Calculations on SrMgO$_4$ (C2) (under biaxial strain of +1% in the (100) plane) with HSE06 yield a largest O–ligand distance in the first coordination shell of 1.477 Å and a lattice strain perpendicular to the (100) planes of -0.712 %.

Calculations on MgMnSi (P4/nmm) (uniaxially strained by +2.4% along [001], zero transverse strain) with r²SCAN (remark: doubtful) yield an orbital magnetic moment of the most magnetic element of 0.020 μB, a ΔE vs. the undeformed cell of 4.653 meV atom⁻¹ and a uniaxial stress σ (positive in tension) of 3.750 GPa.

Calculations on Sc$_4$PdAg$_2$Ga (R$\bar{3}$m) with MACE-MPA-0 (machine-learned potential) yield a K$_0$ of 73 GPa.

Calculations on Hf$_3$Mn$_4$Al (R$\bar{3}$m) with r²SCAN yield a volumetric mass density of 10.22 g/cm3, an avg. NN distance r$_{NN}$ of 2.712 Å, a lattice parameter a of 4.430 Å, a lattice parameter c of 22.45 Å and a d$_{avg}$ (Mn site to first-shell neighbours) of 2.865 Å.